Simulation summary

Au3Cu2 (space group C2/m) was studied in vdW-DF-cx, where its density of states within about 0.2 eV of the Fermi level equals 0.286 states/eV per atom.

Within r²SCAN+SOC, the trigonal CMo₂ (101̄0) surface (space group P3̄1m) (13.5 Å thick) is found to have a density of states within about 0.2 eV of the Fermi level of 0.690 states/eV per atom.

Within BEEF-vdW, the trigonal Co₂CuTi₃ (101̄0) surface (space group P3̄m1) (3.6 Å thick) is found to have a density of states within about 0.2 eV of the Fermi level of 1.247 states/eV per atom and a largest spin moment on one atom of 0.000 μB.

Within optB88-vdW, the hexagonal Al₅Ga (112̄0) surface (space group P6̄m2) (4.3 Å thick) (remark: doubtful) is found to have a density of states within about 0.2 eV of the Fermi level of 0.435 states/eV per atom.